1. Ga2Al3PBi4 (space group R3m): OFR2 (remark: doubtful: it includes the strain energy of another functional's geometry) energy of formation -0.04 eV/atom